Simulation summary

formula & system & theory & remark & result \\
\hline
P21/c monoclinic phase of ZrO2 with Cd dopants at 9.38% of cation sites and charge-neutralizing O vacancies at 4.69% of sites & stress-free, one quasi-random Zr29Cd3O61 cell & r2SCAN+rVV10 & - & Cd effective coordination number 5.6; mean interatomic distance from Cd to its bonded neighbors 2.270 Å; Zr effective coordination number 6.4; mean interatomic distance from Zr to its bonded neighbors 2.132 Å; O effective coordination number 3.4; mean interatomic distance from O to its bonded neighbors 2.140 Å \\
lanthanum-doped TiO2 anatase with interstitial lithium (2 La in place of Ti and 2 Li_int in 8 formula units) & lowest arrangement found, stress-free, space group P-1 & r2SCAN+rVV10 & not checked against measurements; the anatase cell is partly reconstructed & ⟨La–X⟩ bond length 2.453 Å; effective coordination number (ECoN) of La 6.8; ⟨Ti–X⟩ bond length 1.920 Å; effective coordination number (ECoN) of Ti 5.2; ⟨Li–X⟩ bond length 1.921 Å; effective coordination number (ECoN) of Li 5 \\